Simulation summary

r2SCAN+rVV10 run on Ta4MoTe10 (space group R3m) finished: cell length a = 3.661 Å, cell length c = 104.4 Å, ρ = 8.616 g/cm3, nearest-neighbor distance averaged over all atoms = 2.779 Å
HSE run on ytterbium oxysulfide (space group P-3m1), external pressure of 3 GPa finished: cell length a = 3.668 Å, cell length c = 6.414 Å, ρ = 9.114 g/cm3, nearest-neighbor distance averaged over all atoms = 2.310 Å [experimental value: Yb2O2S (La2O3 type, P-3m1) at ambient pressure: a = 3.723, c = 6.503 Å; Yb2O2S (P-3m1) at ambient pressure: density = 8.69 g/cm³ (X-ray)]
GGA-PBEsol run on Mn2C (space group I4/mcm) finished: cell length a = 4.744 Å, cell length c = 4.470 Å, ρ = 8.050 g/cm3, nearest-neighbor distance averaged over all atoms = 2.076 Å
r²SCAN run on ordered In2.5Al0.5N2P (space group P3m1), under uniaxial strain of +1% in the [11-20] direction finished: cell length a = 3.656 Å, cell length c = 18.25 Å, ρ = 5.611 g/cm3, nearest-neighbor distance averaged over all atoms = 2.166 Å, d_min(N–first shell) = 1.853 Å, longest N–neighbour distance in the first coordination sphere = 2.221 Å
r²SCAN run on ordered ScNbFeSi0.5Ge1.5 (space group Cm), (100)-plane biaxial strain: -1.5% finished: cell length a = 10.00 Å, lattice parameter b = 3.755 Å, cell length c = 9.282 Å, ρ = 6.777 g/cm3, nearest-neighbor distance averaged over all atoms = 2.434 Å, d_min(Si–first shell) = 2.226 Å
r²SCAN run on TiSi3NbC5 (space group P3m1), +0.5% uniaxial strain along [0001] finished: cell length a = 3.180 Å, cell length c = 13.38 Å, ρ = 4.042 g/cm3, nearest-neighbor distance averaged over all atoms = 1.934 Å, d_min(Nb–first shell) = 2.021 Å, longest Nb–neighbour distance in the first coordination sphere = 2.179 Å
r²SCAN run on Ta9Cu (space group Cmmm) finished: cell length a = 3.352 Å, lattice parameter b = 4.603 Å, cell length c = 22.71 Å, ρ = 16.03 g/cm3, nearest-neighbor distance averaged over all atoms = 2.786 Å, d_min(Ta–first shell) = 2.656 Å
r²SCAN run on Sc3TiN2 (space group P6_3/mmc), external pressure of 6 GPa finished: cell length a = 3.116 Å, cell length c = 20.31 Å, ρ = 4.097 g/cm3, nearest-neighbor distance averaged over all atoms = 2.344 Å, Ti-site bond length averaged over the 12 nearest neighbours = 3.107 Å
r²SCAN run on InBP2 (space group P3m1) finished: cell length a = 3.646 Å, cell length c = 12.61 Å, ρ = 4.290 g/cm3, nearest-neighbor distance averaged over all atoms = 2.171 Å
GGA-PBEsol run on Y2AuAg3 (space group P4mm) finished: cell length a = 3.682 Å, cell length c = 9.041 Å, ρ = 9.464 g/cm3, nearest-neighbor distance averaged over all atoms = 2.960 Å
r²SCAN run on CaPt2AlSn (space group P4/nmm) finished: cell length a = 4.247 Å, cell length c = 11.27 Å, ρ = 9.411 g/cm3, nearest-neighbor distance averaged over all atoms = 2.728 Å, d_min(Ca–first shell) = 3.265 Å, longest Ca–neighbour distance in the first coordination sphere = 3.660 Å
r²SCAN run on Au5Ag4 (space group I4/mmm) finished: cell length a = 8.753 Å, cell length c = 4.092 Å, ρ = 15.00 g/cm3, nearest-neighbor distance averaged over all atoms = 2.897 Å
GGA-PBEsol run on V2MnRu3 (space group P4/mmm) (remark: not the ground state) finished: cell length a = 2.988 Å, cell length c = 8.838 Å, ρ = 9.681 g/cm3, nearest-neighbor distance averaged over all atoms = 2.548 Å
GGA-PBEsol run on Ce2Pt4ZnSn3 (space group P-4m2), (110)-plane biaxial strain: -2.25% finished: cell length a = 4.469 Å, cell length c = 10.50 Å, ρ = 11.76 g/cm3, nearest-neighbor distance averaged over all atoms = 2.724 Å, d_min(Sn–first shell) = 2.545 Å, longest Sn–neighbour distance in the first coordination sphere = 2.633 Å
r²SCAN run on diplatinum silicide (space group P-62m) finished: cell length a = 6.479 Å, cell length c = 3.615 Å, ρ = 15.86 g/cm3, nearest-neighbor distance averaged over all atoms = 2.412 Å, d_min(Pt–first shell) = 2.366 Å, longest Pt–neighbour distance in the first coordination sphere = 2.861 Å [experimental value: a = 6.44, c = 3.573 Å (Fe2P type), density = 16.271 g/cm³ (β, Fe2P type, X-ray density)]
GGA-PBEsol run on CsCl-type CoSi (space group Pm-3m) finished: cell length a = 2.753 Å, ρ = 6.926 g/cm3, nearest-neighbor distance averaged over all atoms = 2.384 Å, d_min(Co–first shell) = 2.384 Å, longest Co–neighbour distance in the first coordination sphere = 2.384 Å [experimental value: CoSi (FeSi type, P213): density = 6.506 g/cm³]
GGA-PBEsol run on FeCo4Pt6Ni (space group Pmm2) finished: cell length a = 2.663 Å, lattice parameter b = 5.344 Å, cell length c = 10.98 Å, ρ = 16.16 g/cm3, nearest-neighbor distance averaged over all atoms = 2.619 Å
GGA-PBEsol run on RuWMoO8 (space group Cm), (100)-plane biaxial strain: -0.75% finished: cell length a = 20.31 Å, lattice parameter b = 3.797 Å, cell length c = 3.722 Å, ρ = 5.888 g/cm3, nearest-neighbor distance averaged over all atoms = 1.848 Å, d_min(W–first shell) = 1.761 Å
r²SCAN run on ZrNb3Si2 (space group Fmm2), +2% biaxial strain in the (010) plane finished: cell length a = 5.258 Å, lattice parameter b = 8.853 Å, cell length c = 8.968 Å, ρ = 6.780 g/cm3, nearest-neighbor distance averaged over all atoms = 2.675 Å, d_min(Nb–first shell) = 2.672 Å
r²SCAN run on Bi8Te3 (space group R-3m), at 8 GPa finished: cell length a = 4.342 Å, cell length c = 62.25 Å, ρ = 10.07 g/cm3, nearest-neighbor distance averaged over all atoms = 3.017 Å, d_min(Bi–first shell) = 2.994 Å, longest Bi–neighbour distance in the first coordination sphere = 3.145 Å
r²SCAN run on Pt8Sn (space group I4/mmm), (110)-plane biaxial strain: +1.6% finished: cell length a = 8.393 Å, cell length c = 4.059 Å, ρ = 19.52 g/cm3, nearest-neighbor distance averaged over all atoms = 2.793 Å, d_min(Sn–first shell) = 2.796 Å, longest Sn–neighbour distance in the first coordination sphere = 2.867 Å
r²SCAN run on CrNiF6 (space group R-3) finished: cell length a = 4.900 Å, cell length c = 13.16 Å, ρ = 4.089 g/cm3, nearest-neighbor distance averaged over all atoms = 1.851 Å
GGA-PBEsol run on MnCoPd2Ni2 (space group P2/m), -0.75% uniaxial strain along [010] finished: cell length a = 4.414 Å, lattice parameter b = 2.631 Å, cell length c = 6.333 Å, ρ = 10.04 g/cm3, nearest-neighbor distance averaged over all atoms = 2.523 Å, d_min(Ni–first shell) = 2.499 Å
HSE run on K2BaSnI6 (space group R3) finished: cell length a = 8.714 Å, cell length c = 22.64 Å, ρ = 3.665 g/cm3, nearest-neighbor distance averaged over all atoms = 3.291 Å, d_min(I–first shell) = 3.192 Å, longest I–neighbour distance in the first coordination sphere = 3.639 Å
r²SCAN run on CaCoIn (space group Pnma), external pressure of 0.5 GPa finished: cell length a = 7.191 Å, lattice parameter b = 4.290 Å, cell length c = 7.973 Å, ρ = 5.775 g/cm3, nearest-neighbor distance averaged over all atoms = 2.770 Å, d_min(Ca–first shell) = 3.006 Å
r²SCAN run on Sr2Zn4Ga3Sn (space group P-4m2), external pressure of 4 GPa finished: cell length a = 4.283 Å, cell length c = 10.82 Å, ρ = 6.393 g/cm3, nearest-neighbor distance averaged over all atoms = 2.675 Å, d_min(Zn–first shell) = 2.451 Å, longest Zn–neighbour distance in the first coordination sphere = 2.675 Å
r²SCAN run on ordered Ta0.25Nb0.75Pt2 (space group Immm) finished: cell length a = 4.805 Å, lattice parameter b = 8.428 Å, cell length c = 9.610 Å, ρ = 17.24 g/cm3, nearest-neighbor distance averaged over all atoms = 2.745 Å
HSE run on CeNF (space group R-3m) finished: cell length a = 3.868 Å, cell length c = 19.71 Å, ρ = 6.754 g/cm3, nearest-neighbor distance averaged over all atoms = 2.320 Å, d_min(F–first shell) = 2.517 Å, longest F–neighbour distance in the first coordination sphere = 2.827 Å
HSE06+D3 run on C6H16Al2Cl4N2 (space group P-1) finished: cell length a = 6.750 Å, lattice parameter b = 7.322 Å, cell length c = 8.081 Å, ρ = 1.510 g/cm3, nearest-neighbor distance averaged over all atoms = 1.310 Å
GGA-PBEsol run on ordered Hf0.5Zr0.25Ti0.25O2 (space group Pm) finished: cell length a = 6.329 Å, lattice parameter b = 3.936 Å, cell length c = 9.433 Å, ρ = 4.410 g/cm3, nearest-neighbor distance averaged over all atoms = 1.931 Å, conventional-cell β = 90.00 degrees
r²SCAN run on copper cadmium germanium selenide (space group Fmm2) finished: cell length a = 8.169 Å, lattice parameter b = 8.172 Å, cell length c = 11.08 Å, ρ = 5.639 g/cm3, nearest-neighbor distance averaged over all atoms = 2.439 Å [experimental value: Cu2CdGeSe4 (α, stannite type, I-42m): density = 5.45 g/cm³]
HSE run on Zn3InAlSe6 (space group R3) finished: cell length a = 6.973 Å, cell length c = 19.66 Å, ρ = 4.885 g/cm3, nearest-neighbor distance averaged over all atoms = 2.429 Å